Calculated properties

According to MACE-MPA-0 (machine-learned potential), a neutral tantalum self-interstitial in La1 O8 Ta2 Y1 (P2) (24-atom supercell, referenced to the pure elements) has an E_f of 5.28 eV.
According to MACE-MPA-0 (machine-learned potential), a neutral silicon vacancy in Hf1 S1 Si1 (P4/nmm) ((001) biaxial strain ε = -1%, 24-atom cell, relative to the pure elements) has an E_f of 1.68 eV.
At the r²SCAN level, a neutral Te vacancy in wurtzite MgTe (P63mc) (36-atom cell, Te-rich) shows an E_f of 4.12 eV.
At the SevenNet-0 (machine-learned potential) level, a neutral Mn vacancy in MnS (R-3m) (28-atom cell, S-rich) shows an E_f of -1.04 eV.
At the PET-OMat-S (machine-learned potential) level, a neutral Ta vacancy in a sheet of TaS2 (36-atom cell, Ta-rich) shows an E_f of 3.36 eV.
At the LDA level, the neutral hydrogen interstitial in orthorhombic lanthanum orthotantalate (24-atom supercell, referenced to the pure elements) shows an E_f of 1.27 eV.
According to PBEsol, the neutral oxygen interstitial in Al1 Mg14 Zn1 (Amm2) (32-atom supercell, referenced to the pure elements) (remark: doubtful: it includes the strain energy of another functional's geometry) has an E_f of -4.40 eV.
According to PET-OMat-S (machine-learned potential), a neutral Hg-on-Zn antisite (site 2 of 2) in CdHg2Zn2Te5 (Cm) (30-atom cell, from the pure elements) has an E_f of 0.64 eV.
At the PBEsol level, a neutral F vacancy (site 3 of 4) in LuSc2F9 (Cmmm) (24-atom cell, from the pure elements) shows an E_f of 6.52 eV.
According to PBEsol, a neutral N vacancy (site 4 of 8) in InGaAl6N8 (Pm) (32-atom cell, from the pure elements) has an E_f of 4.18 eV.
According to SevenNet-0 (machine-learned potential), a neutral indium vacancy in Cu2 Ga1 In1 O4 (C2/m) (32-atom supercell, referenced to the pure elements) has an E_f of 4.21 eV.
At the r²SCAN level, a neutral germanium self-interstitial in Ge5 Si3 (R3m) (Si-rich case, periodic cell with 32 atoms) (remark: doubtful: it includes the strain energy of another functional's geometry) shows an E_f of 4.06 eV.
At the PBE level, the neutral hydrogen interstitial in hafnium zirconate (Pc) (24-atom supercell, referenced to the pure elements) (remark: doubtful: it includes the strain energy of another functional's geometry) shows an E_f of 2.33 eV.
According to vdW-DF-C09, a neutral carbon self-interstitial in graphite (carbon) (P6₃/mmc) (48-atom supercell, referenced to the pure elements) (remark: doubtful: it includes the strain energy of another functional's geometry) has an E_f of 6.42 eV.
At the PBE level, a neutral strontium vacancy in Ag2 Sr1 (Imma) (Ag-rich case, periodic cell with 24 atoms) shows an E_f of 1.29 eV.
At the SevenNet-l3i5 (machine-learned potential) level, a neutral carbon self-interstitial in C3 Hf2 N1 Ti2 (R3̄m) (32-atom supercell, referenced to the pure elements) shows an E_f of 3.50 eV.